Computed values

shorted FeCAP made of (001)-oriented Pca21 Hf₀.₅Zr₀.₅O₂ and (111)-oriented, titanium-terminated TiN electrodes, 8 cation planes thick, ordered alloy, rock-salt TiN strained to fit the film, abrupt single-domain model, polarization counted from cubic fluorite, with Ti in place of all the outermost cations at its top interface, polarized toward the top interface by r2SCAN+rVV10 (remark: not checked against measurements; the film became distorted at an interface) -> polarisation perpendicular to the film for its central atomic structure at E = 0, relative to Fm-3m fluorite 51.9 μC/cm2, out-of-plane strain at the film center relative to bulk with the same in-plane lattice parameters 0.0 %, average out-of-plane polar cation–anion displacement in the bulk 0.29 Å
Hf (P6₃/mmc), Ruᵢ diffusion by RPBE on r2SCAN geometries (remark: not checked against measurements; a lower path may be missing; activation energies built on it missed their lab check) -> energy barrier for migration parallel to [001] 0.32 eV, barrier to long-range 3D migration 0.37 eV
the reaction 4 [Al(N(CH3)2)3]2(g) + RuCl2(CO)3(g) → RuAl6(s) + 2 AlCl(g) + 12 HN(CH3)2(g) + 12 CH3NCH2(g) + 3 CO(g) by ωB97M-V with measured sublimation enthalpies and rev-vdW-DF2's formation energy of the solid (remark: this method missed its lab check) -> reaction enthalpy ΔH at T = 298 K 28.60 eV
gaseous AlBr3(py)⁺, doublet, cation of: tribromo(pyridine)aluminium by ωB97X-D3(BJ) -> zero-point vibrational energy 2.620 eV
AlI₂(ads) on Al-terminated CuAl₂(001), θ phase by optB88-vdW//rev-vdW-DF2 (remark: the same calculation in rev-vdW-DF2 missed its lab check) -> ΔEf (vs. Al(s), HI(g), H₂(g)) -3.58 eV
wurtzite AlN with Sc on 41.7% of the cation sites, (0001) film at -2% biaxial strain, one quasi-random Al28Sc20N48 cell, uniform polarization reversal through the layered hexagonal structure by HSE06 on r2SCAN+rVV10 geometries -> theoretical bandgap (at the transition state) 2.31 eV
gas-phase reaction SiMe2(OH)2 → SiMe2(OH) + OH by a collision-limit estimate on PBE0-D3(BJ) (remark: not checked against measurements) -> log10 of an upper bound on the high-pressure rate constant in s⁻¹ at 200 °C -40.4, log10 of an upper bound on the high-pressure rate constant in s⁻¹ at 300 °C -30.1, log10 of an upper bound on the high-pressure rate constant in s⁻¹ at 400 °C -22.9
the gas-phase reaction Al(dmap)(CH3)2 → Al(CH3N(CH2)CH2CH(CH3)O)(CH3) + CH4, dmap: 1-dimethylamino-2-propoxide by ωB97M(2)//PBE0-D3(BJ) (remark: not checked against measurements) -> enthalpy change for the reaction at 298 K 101.7 kJ/mol
zinc-blende GeSi (F-43m), Cr on Ge's site, ordered model, neutral, 2 unpaired electrons, 1e20 defects/cm³ by PBEsol (partly with r2SCAN force constants) + T-matrix and Boltzmann transport (remark: the same calculation in r2SCAN missed its lab check; leaves out scattering by the defect's spin or reorientation; from a small supercell, whose images affect the defect strongly; the real, disordered material conducts heat much less well) -> phonon thermal conductivity at 200 K 66.8 W/m·K, phonon thermal conductivity at 400 K 38.4 W/m·K, phonon thermal conductivity at 600 K 28.1 W/m·K
substitutional Ti–Se vacancy complex, with Ti at the W site, in freestanding monolayer 2H-WSe₂ by DFT-HSE06 (remark: not checked against measurements) -> binding energy Eb (energy cost of separating the pair) for neutral defects 0.13 eV
gaseous Te(SiH3), name: (silyl)tellurium by B2GP-PLYP-D3(BJ)//ωB97X-D3(BJ) (remark: not checked against measurements) -> vertical ionization energy 8.65 eV, ionization energy (adiabatic) 8.46 eV, electron affinity at the fixed neutral geometry 2.19 eV, adiabatic EA 2.30 eV, vertical detachment energy of the anion 2.45 eV
bcc Mo(110) / 4 atomic planes of CsCl-type RuAl(110) / bcc Mo(110) junction, lowest layer listed first, matched at 4:2:4 surface cells, strain within 2.8%, close-packed rows parallel by DFT-PBEsol (remark: the same calculation in r2SCAN missed its lab check; an idealized interface) -> work of adhesion between the RuAl and the upper Mo 5.77 J m-2
amorphous InGaZnO₄, Zn atom (neighbours O at 1.84, 1.90 and 1.94 Å; nearest metal Ga at 2.76 Å; 2.76 Å from the defect) at an O vacancy (charge +2; the missing O was bonded to 1 Ga and 2 Zn; nearest metals Zn at 2.6 Å, Zn at 2.8 Å, Zn at 2.9 Å, Ga at 2.9 Å and Ga at 3.5 Å) by r2SCAN ΔSCF (remark: not checked against measurements; a learned potential made the glass; without the cell's charged background, about 0.2 eV higher per unit of positive charge) -> Zn 2p binding energy relative to the average for zinc in the defect-free film 1.11 eV
the reaction SiI3N(CH3)2* → N(CH3)2* + SiI3* on Si-terminated Mo3Si(110) by rev-vdW-DF2 (remark: this method missed its lab check; an adsorbate has partly split) -> Ea from the adsorbed reactant 0.33 eV
alpha-Al₂O₃ (R3̄c), defect pair of a Ge-for-Al substitution and a vacancy on the Al sublattice, charge 0, spin 1, about C1 symmetry, nucleus: Ge with 6 O at 1.84 to 1.95 Å, part of the defect, 3.81 Å from the atom with the most spin by DFT-HSE06 (remark: the ground state is unsure; the isotropic part lacks core polarization) -> isotropic hyperfine coupling A_iso of the ⁷³Ge nucleus 0.21 MHz, ⁷³Ge dipolar hyperfine constant T (A∥ = a_iso + 2T) -0.03 MHz
amorphous Ta2O5 with 4.7 OH per nm², reaction O-H* + MoO2Cl2 → O-MoOCl2(OH)*, 1.27 nm² cell by HSE06-D3(BJ)//r2SCAN+rVV10 (remark: r2SCAN+rVV10 missed its lab check on barriers; a lower path may exist; a proton moves first, over the path's highest saddle; one patch of a glass that a learned potential made; other bonds change too; the slab has a lower form) -> transition-state energy (relative to the separated reactants, after a proton's move) -1.74 eV
monoclinic HfO₂, defect pair of a F-for-O substitution and a vacancy on the O sublattice, charge 0, spin 1/2, on the O site with 4 Hf at a mean 2.20 Å and the O site with 3 Hf at a mean 2.08 Å, about C1 symmetry, nucleus: Hf with 6 O at 2.03 to 2.28 Å, 3.28 Å from the atom with the most spin by DD-PBE0 on HSE06 geometries -> Voronoi spin population of the atom 0.071 electrons
gas-phase reaction AlMe2Cl + HF → AlMe2F + HCl by ωB97M-V//PBE0-D3(BJ) -> ΔH(298 K) of reaction -22.7 kJ/mol, Gibbs energy change on reaction at 298 K and 1 bar -25 kJ/mol, Gibbs energy change on reaction at 500 K and 1 bar -27 kJ/mol, Gibbs energy change on reaction at 700 K and 1 bar -29 kJ/mol
BH₂OC(CH₃)(CHC(CH₃)(O)) adsorbate on Ir(211) by rev-vdW-DF2 (remark: this method missed its lab check on binding energies; a bond is so stretched that an adsorbate may be little more than its pieces; some starts fell apart, so it may be short-lived) -> harmonic Gibbs free energy of adsorption at 10 Pa and 200 °C -1.36 eV, harmonic Gibbs free energy of adsorption at 10 Pa and 300 °C -1.07 eV, harmonic Gibbs free energy of adsorption at 10 Pa and 400 °C -0.79 eV
displacement of 3 H₂O from [CuF₂(H₂O)₄] by F⁻ to yield [CuF₃(H₂O)]⁻ in water by PBE0-D3(BJ)/SMD//B3LYP-D4 with no outer waters (remark: the same calculation in ωB97M-V/SMD missed its lab check; the method's mean absolute error on like measurements is 8.8 log units) -> log10 of the stability constant at 25 °C 12.3
GeH(GeH₃)(SiH₃)-GeH₃ dissolved in water, initial state, bond at the dash not yet attacked by ωB97M-V/SMD//B3LYP-D4 -> Ge-Ge WBO (bond to leaving group) 0.99, IAO charge on the central Ge atom -0.03 e, charge of the departing Ge atom in the intrinsic atomic orbital basis 0.28 e, HOMO level -9.323 eV, orbital energy of the possibly diffuse LUMO 1.135 eV
the reactant complex of the gas-phase ligand exchange Cu(iPr-amd) + AlH(CH3)2 → CuH + Al(iPr-amd)(CH3)2, singlet; iPr-amd: N,N'-diisopropylacetamidinate by ωB97X-D3(BJ) -> Cu–N distance (bond broken in the reaction) 1.90 Å, Cu-N MBO (bond broken on reaction) 0.62, Al–H distance (bond broken in the reaction) 1.59 Å, Al-H MBO (bond broken on reaction) 0.96, Cu–H distance (bond formed in the reaction) 3.68 Å, Mayer bond order of the Cu–H bond formed in the reaction 0.00
AlNi (Pm3̄m), off-center F on Al's site by PBEsol + defect scattering theory (remark: not checked against measurements) -> residual resistivity increase per at.% of defects, dilute limit 10.7 μΩ cm per at.%
Ga in place of Zn at the 180° domain wall on (21-30) in wurtzite ZnO, an IDB* with a kink every 2½ cells, whose step moves those kinks, charge +1, one defect per 89 Å² of wall by r2SCAN+rVV10 -> minimum Ga bond length at the lowest-energy domain-wall site 1.85 Å, q_Bader(Ga) at the most stable domain-wall site 1.91 e, shortest Ga bond length in the preferred domain 1.86 Å, QB(Ga), lower-energy domain 1.91 e